DD-PBE0 on HSE06 geometries predicts that Pt replacing Zr in baddeleyite (ZrO2) (charge +1, spin 1/2, about C1 symmetry, nucleus: Zr with 7 O at 2.04 to 2.34 Å, 2.34 Å from the atom with the most spin) has a net spin on the atom (in its Voronoi cell) of -0.007 electrons.
HSE06 predicts that Si replacing Hf complexed with Mg replacing Hf in HfO2 in Pca21 (charge -3, spin 1/2, about C1 symmetry, nucleus: Hf with 7 O at 2.08 to 2.21 Å, 3.3 Å from the atom with the most spin) (remark: the electron may be partly the host's own) has a net spin on the atom (in its Voronoi cell) of 0.005 electrons and a net d spin on the atom (in its PAW sphere) of 0.004 electrons.